Computed values

CaO6SrTi2 [Fm-3m]
functional: SevenNet-l3i5 (machine-learned potential)
atomic volume: 12 A^3/atom

AgBr4Li3 [R-3m]
functional: PBEsol
electron effective mass m*: 0.35 m_0

In4AlAs5 [I-4m2], -0.8% uniaxial strain along [100]
functional: PBEsol
elastic strain energy: 0.444 meV per atom
stress along the uniaxial loading direction (positive for tension): -0.608 GPa

SnTiSe4 [P-3m1]
functional: rev-vdW-DF2
density of states within about 0.4 eV of the Fermi energy: 0.271 states/eV per atom